First-principles data

HfO3 [Cmcm], -1% (010) biaxial strain
functional: HSE06+D3(BJ)
calculated minimum direct band gap: 5.526 eV
median energy of optical transitions: 12.04 eV

C8H10N2O6 [P1], +2.4% [100] uniaxial strain, lateral dimensions fixed
functional: HSE06+D3(BJ)
calculated minimum direct band gap: 4.603 eV